With LDA, we obtain for a 2D slab of trigonal NbSSe in P-3m1 (4 monolayers) a work function of 5.89 eV. Calculations on the (110) face of tetragonal MgHfN₂ in I-42d (t_film = 3.4 Å) with optB88-vdW yield an ionization potential of 3.87 eV.